Formula  Space group  System  Functional  Result
Sc6ZrSe8  I4/mmm  -  AM05  DOS near EF (about ±0.4 eV) 0.580 states/eV per atom
Pt12GaSn3  P4/mmm  neutral V_{Sn} defect (site 1 of 2), supercell size: 32 atoms  DFT (PBEsol)  DOS near EF (about ±0.4 eV) 0.567 states/eV per atom
MgTi2Sn  P4/mmm  Au substituting for Mg, 1 in 8  vdW-DF2  DOS near EF (about ±0.4 eV) 1.045 states/eV per atom
cobalt(II) sulfide (CoS)  P-3m1  Ni_{Co} defect, 1 out of 18  AM05  DOS near EF (about ±0.4 eV) 0.879 states/eV per atom
L12 NbRu3  -  Al_{Nb} defect, x_Al = 25%  HSE06 hybrid DFT  DOS near EF (about ±0.4 eV) 0.815 states/eV per atom
Fe3CoNi12  P4/mmm  Cu_{Ni} defect (site 1 of 5), x_Cu = 8.33%  PBEsol+SOC  DOS near EF (about ±0.4 eV) 1.071 states/eV per atom; cell spin magnetic moment 17.07 μB; largest atomic spin magnetic moment 2.836 μB; largest absolute orbital contribution to an atom's magnetic moment 0.114 μB
Hf2NbMn8Al  P3m1  Ti substituting for Hf (next to 3 Al, 12 Mn and 1 Nb), 1 in 6  DFT (PBEsol)  DOS near EF (about ±0.4 eV) 1.216 states/eV per atom; DOS spin polarization near EF 2.39 %; cell spin magnetic moment 2.073 μB; largest atomic spin magnetic moment 0.475 μB
Ti2MoRh9  P4/mmm  neutral V_{Ti} defect, supercell size: 48 atoms  HSE06 hybrid DFT  DOS near EF (about ±0.4 eV) 0.527 states/eV per atom
SrAg2Al3  P6/mmm  Au_{Ag} defect, 1 out of 12  HSE06 hybrid DFT  DOS near EF (about ±0.4 eV) 0.235 states/eV per atom
HfTi3Cu2  P4mm  neutral V_{Cu} defect (13-fold site), supercell size: 24 atoms  HISS  DOS near EF (about ±0.4 eV) 0.448 states/eV per atom
BaSr3In4P4  I4mm  -  DFT (PBEsol)  DOS near EF (about ±0.4 eV) 0.302 states/eV per atom; VRH shear modulus G 23.43 GPa; Young's modulus E in the Hill approximation 58.36 GPa; ω_max(Γ) of the simulation cell 319.8 cm⁻¹; alloy formation enthalpy from the P4/nmm parent compounds SrInP and BaInP 8.325 meV per atom; ν (Hill average) 0.245
CsCl-type ruthenium monosilicide  -  Cu_{Ru} defect, 1 out of 16  BEEF-vdW  DOS near EF (about ±0.4 eV) 0.227 states/eV per atom
MgLaCu  P-62m  -  DFT (PBEsol)  DOS near EF (about ±0.4 eV) 0.908 states/eV per atom
Fe6SiGe2  P31m  -  r2SCAN meta-GGA  DOS near EF (about ±0.4 eV) 0.466 states/eV per atom; DOS spin polarization near EF -57.05 %; largest atomic spin magnetic moment 2.666 μB
FeAl2B2  P4/mbm  neutral Al-on-Fe antisite, 40-atom cell  DFT (PBEsol)  DOS near EF (about ±0.4 eV) 0.346 states/eV per atom; DOS spin polarization near EF -1.31 %; cell spin magnetic moment 2.808 μB; largest atomic spin magnetic moment 0.571 μB
CoPt3  I4/mmm  Fe substituting for Co, 1 in 8  vdW-DF2  DOS near EF (about ±0.4 eV) 1.299 states/eV per atom; DOS spin polarization near EF -22.65 %; cell spin magnetic moment 21.08 μB; largest atomic spin magnetic moment 2.880 μB
Pt4Pd3Al  C2/m  -  optB88-vdW  DOS near EF (about ±0.4 eV) 0.947 states/eV per atom
TaMoS4  P-6m2  As_{S} defect (next to 3 Mo), 1 out of 16  optB88-vdW  DOS near EF (about ±0.4 eV) 0.528 states/eV per atom
Zr4Mo4CN7  Pm  neutral V_{Mo} defect (site 3 of 4), supercell size: 32 atoms  DFT (PBEsol)  DOS near EF (about ±0.4 eV) 0.399 states/eV per atom
Sn6AsTe3S2  C2/m  -  r2SCAN meta-GGA  DOS near EF (about ±0.4 eV) 0.291 states/eV per atom
VPt2Se4Te2  C2/m  -  r2SCAN+D3(BJ)-ATM  DOS near EF (about ±0.4 eV) 0.380 states/eV per atom; DOS spin polarization near EF 35.72 %; largest atomic spin magnetic moment 1.774 μB
ScPd2Ni  P4/mmm  neutral Pd-on-Ni antisite, 32-atom cell  DFT (PBEsol)  DOS near EF (about ±0.4 eV) 0.871 states/eV per atom; DOS spin polarization near EF -15.94 %; largest atomic spin magnetic moment 0.256 μB
Y3Zn2Ga4  C2/m  Hf substituting for Y (site 2 of 2), 1 in 9  DFT-LDA  DOS near EF (about ±0.4 eV) 0.477 states/eV per atom
Y3C  Immm  -  HSEsol  DOS near EF (about ±0.4 eV) 0.815 states/eV per atom